hydroxylated monoclinic HfO₂(001) (bridging OH density 7.6 nm⁻²), band of the Mo-O stretch of O bonded to Hf and Mo (one mode per cell) at the reacting site after the step O-H* + MoO2Cl2 → O-MoO2Cl* + HCl, 1.1 nm² cell / r²SCAN+rVV10 (remark: the product may have lower forms) / average length of the bonds undergoing the stretching vibration 1.749 angstrom / bond-parallel Cartesian force constant k_∥ between the two bonded atoms 35.1 eV/Å²
α-cristobalite SiO2(101) with 4.9 single silanols per nm², reaction O-H* + O-AlMe(OiPr)* → (O)2Al(OiPr)* + CH4 (later ligand exchange; following O-H* + AlMe2(OiPr) → O-AlMe(OiPr)* + CH4; the grafted Al is bonded to one O and one OH of the surface), 1.63 nm² cell / HSE06-D3(BJ)//r²SCAN+rVV10 / lowest unoccupied orbital energy of the slab on the vacuum scale after the step, once any gaseous product has left -1.19 eV
4H-SiC (P6₃mc), substitutional Ti impurity at the Si site neighboring a substitutional F impurity at the C site, 4H polytype, charge 0, C1 but nearly Cs symmetry, atom: the defect's F, with 1 Si and 1 Ti as neighbours / PBEsol at r²SCAN's lattice / highest local vibrational mode (LVM) frequency with only this atom allowed to move 676 cm^-1
Si2CN4 (Aea2), Cr on Si's site, with the pure elements as reservoirs / rev-vdW-DF2 with HSE06 band edges (remark: not checked against measurements) / E_form (E_F at midgap) 2.87 eV / most stable charge state with the Fermi level at midgap 0.00 e
gas-phase TS for protolytic formation of SiH(CH₃)(OCH₃)₂ from SiH(CH₃)₂(OCH₃) and CH₃OH with release of CH₄, singlet path / ωB97X-D3(BJ) / breaking silicon–carbon bond distance 2.20 angstrom / Mayer bond order of the scissile silicon–carbon bond 0.70 / breaking hydrogen–oxygen bond distance 1.09 angstrom / Mayer bond order of the scissile hydrogen–oxygen bond 0.59 / Si···O separation in the nascent bond 1.85 angstrom / BO_Mayer(Si–O) of the forming bond 0.63
amorphous oxide with a metal composition of In:Ga:Zn = 5:1:6, H atom (neighbours In at 1.81 Å (which has 4 O), In at 2.19 Å (5 O); nearest O at 2.65 and 2.65 Å) at an O vacancy holding one H (charge -1; as H on metal; the missing O was bonded to 3 In and 1 Ga; nearest metals In at 2.2 Å, In at 2.6 Å, Ga at 2.7 Å, In at 2.8 Å and In at 3.3 Å) / r²SCAN (remark: such values missed their lab check, which had only other elements; a learned potential made the glass; it may ionize in a larger cell; metals trap two of the electrons, and in HSE06 such forms are almost never as stable as charge +1) / ²H quadrupolar coupling constant (C_Q) 0.045 MHz / quadrupole asymmetry parameter η 0.40
wurtzite GaN, missing N atom neighboring a substitutional As impurity at the N site, net spin 0 μB at charge +3 and 1 μB at charge +2, in a metastable form at charge +2 / HISS (remark: one charge is never the lowest (negative U); such barriers missed their lab check, and real ones can be far lower) / E_b,n (classical, CC diagram, q = +3 before capture) 1.48 eV / electron capture barrier from Marcus theory (initial charge state +3) 1.21 eV / classical hole capture barrier at charge +2 from the configuration coordinate diagram 0.00 eV / nonradiative hole capture barrier in the Marcus approximation, charge state +2 before capture 0.00 eV
amorphous InGaZnO₄ quenched at 3 K/ps, O atom (neighbours Zn at 1.91 Å (which has 4 O), Zn at 1.97 Å (4 O), In at 2.02 Å (6 O)), defect-free, quenched sample 2, rearranged to a lower form, 1 eV broadening, energy scale calibrated to ZnO's measured peak / r²SCAN with a full core hole (remark: such values missed their lab check; a learned potential made the glass) / O K-edge onset energy (σ = 0.25 Mb) 531.58 eV / O K-edge XAS centroid (528–548 eV) 538.54 eV / E_peak (O K-edge XAS, peak 1 of 5) 534.1 eV / O K-edge absorption peak energy (2nd of 5 peaks) 537.0 eV / O K-edge absorption peak energy (3rd of 5 peaks) 538.7 eV / photon energy of the 4th of 5 absorption maxima at the oxygen K edge 542.8 eV
alpha-Al₂O₃, native O interstitial neighboring a substitutional La impurity at the Al site, charge +1, spin 1/2, about C1 symmetry, nucleus: Al with 6 O at 1.77 to 1.96 Å, 1.78 Å from the atom with the most spin / HSE06 (remark: the isotropic part lacks core polarization) / smallest-magnitude principal component of A(²⁷Al) -12.6 MHz / intermediate-magnitude principal component of A(²⁷Al) -16.9 MHz / ²⁷Al principal hyperfine constant A_ii (largest in magnitude) -17.7 MHz
bare AlN(10-10) surface, C atom (bonded to 2 H, C and Ga; one of 2 alike) of intact adsorbed GaEt3, coverage 1.08 per nm² / r²SCAN ΔSCF on r²SCAN+rVV10 geometries (remark: its lab check passed, but had no case like this; at best metastable, as a reacted form is lower) / C 1s core ionization energy (relative to the vacuum level of the surface with no adsorbate, calibrated using one experimental peak) 288.84 eV
theta-TaN(0001) terminated by Ta, ordered monolayer of the amine C4H11N (R-NH2 → RNH2*, R = butyl), 4.48 molecules per nm², 1 per cell / BEEF-vdW on rev-vdW-DF2 geometries (remark: not checked against measurements; the uncoated surface has a lower, rebuilt form) / SAM formation energy per molecule vs the unfunctionalized surface and gas-phase precursor (negative if exothermic) -1.08 eV
amorphous Ga2O3, Ga atom (bonded to 4 O at 1.83 to 1.93 Å), defect-free, quenched sample 6 / LAK on r²SCAN geometries (remark: such values missed their lab check; a learned potential made the glass) / ⁷¹Ga C_Q 17.1 MHz
a-GaZnO (Ga:Zn = 1:2), Zn atom (bonded to 4 O; 3.00 Å from the defect) at interstitial H (charge -1; as a hydroxyl; nearest metals Ga at 2.4 Å, Ga at 2.6 Å, Zn at 2.6 Å, Zn at 2.8 Å and Zn at 3.0 Å) / r²SCAN (remark: such values missed their lab check; a learned potential made the glass; metals trap two of the electrons, and in HSE06 such forms are almost never as stable as charge +1) / ⁶⁷Zn NQCC (C_Q) 24.8 MHz / quadrupole asymmetry parameter η 0.03
amorphous oxide with a metal composition of In:Ga:Zn = 1:3:2, Ga atom (bonded to 4 O; 3.16 Å from the defect) at an O vacancy with one H 3.9 Å away (charge -1; as H on metal; the missing O was bonded to 1 Ga and 3 Zn; the metals nearest to the vacant site are Ga at 1.6 Å, Zn at 1.6 Å, Ga at 2.0 Å, Ga at 3.2 Å and Ga at 3.3 Å) / LAK on r²SCAN geometries (remark: such values missed their lab check; a learned potential made the glass; it may ionize in a larger cell; metals trap two of the electrons, and in HSE06 such forms are almost never as stable as charge +1; the sign means little, as η is near 1) / ⁷¹Ga C_Q -9.8 MHz
monoclinic ZrO2 (P21/c), Ga on Zr's site next to N on O's site, charge +4, at a 3-fold site of O, C1 symmetry / PBEsol at r²SCAN's lattice (remark: the structure may be metastable in r2SCAN) / mean N–O distance (defect N to 2 O neighbours) 1.249 angstrom
lone W adatom on 3% biaxially compressed Mo(110) / r²SCAN+rVV10 / shortest adatom–Mo bond length at the saddle point of the hop with the lowest activation energy 2.35 angstrom / saddle-point height over the outermost atom of the clean surface, lowest-energy hopping path 1.86 angstrom / QTAIM (Bader) charge at the saddle point of the lowest-barrier hop -0.15 e / adatom spin moment magnitude (Hirshfeld) at the lowest-barrier hopping saddle point 0.00 Bohr magnetons